OH-terminated amorphous SiO$_{2}$ (4.1 OH nm⁻²), reaction O-H* + PCl3 → O-PCl2* + HCl, cell footprint 1.45 nm²; rev-vdW-DF2//r²SCAN+rVV10 (remark: not checked against measurements; one patch of a glass that a learned potential made; the slab has a lower form); reaction energy (from the separated reactants to the adsorbed products): -0.36 eV; reaction energy (from the separated reactants to the separated products): -0.04 eV; desorption energy of the gaseous product: 0.32 eV
the reaction BOC(CH3)(CHC(CH3)(O))* → acac* + B* on Mo(110), acac: acetylacetonate; r²SCAN+rVV10//rev-vdW-DF2 (remark: not checked against measurements); reaction energy (each species adsorbed separately): -0.43 eV
the reaction CH3CHCH3* → CH3CCH3* + H* on W(110); optB88-vdW//rev-vdW-DF2 (remark: not checked against measurements); reaction energy (each species adsorbed separately): -0.29 eV
CH$_{3}$Cl* → CH$_{3}$* + Cl* on Al/Rh-terminated RhAl(110); RPBE//rev-vdW-DF2 (remark: not checked against measurements); reaction energy (each species adsorbed separately): -0.82 eV
otherwise H-covered Si(001)-2×1, with its top layer of Ge, reaction SiHCl* → Si* + HCl(g) (elimination from an adsorbed fragment; the group's Cl leaves with one of its own H atoms) bridging the two atoms of one dimer (Ge and Ge), 2.36 nm² cell; RPBE//r²SCAN+rVV10 (remark: not checked against measurements); reaction energy (to the separated products): 1.84 eV; reaction energy (to the adsorbed products, before desorption): 1.90 eV; desorption energy of the gaseous product: -0.06 eV
OH-terminated amorphous HfO$_{2}$ (6.7 OH nm⁻²), reaction Hf(NMe2)4 → HfC8H24N4(H)* (in which the surface's O-H bond parts, with what it took from the surface in brackets; Hf(NMe2)4 = tetrakis(dimethylamido)hafnium) at a full inhibitor layer of (dimethylamino)trimethylsilane (bound by SiMe3(NMe2) + H* → SiC3H9* + C2H7N; 2.5 per nm²), cell footprint 1.19 nm²; HSE06-D3(BJ)//r²SCAN+rVV10 (remark: not checked against measurements; a product has no bond to the surface, and might desorb; one patch of a glass that a learned potential made); reaction energy (from the separated reactants to the adsorbed products): -0.82 eV
β-Si$_{3}$N$_{4}$(0001) with 6.0 surface NH$_{2}$ and 6.0 surface NH species per square nanometre, reaction N-H* + N-SiH3* → (N)2SiH2* + H2 (later ligand exchange; following N-H* + SiH3(NiPr2) → N-SiH3* + HNiPr2; the grafted Si is bonded to one NH of the surface), cell cross-section 1.50 nm² parallel to the surface; rev-vdW-DF2//r²SCAN+rVV10 (remark: not checked against measurements); reaction energy (to the separated products): 0.07 eV; reaction energy (to the adsorbed products, before desorption): 0.01 eV; desorption energy of the gaseous product: 0.06 eV
dissociation of SiBrCl* into SiBr* and Cl* on the Si-terminated TiSi(210) surface (lattice parameters b < c < a); optB88-vdW//rev-vdW-DF2 (remark: not checked against measurements); reaction energy (each species adsorbed separately): -0.04 eV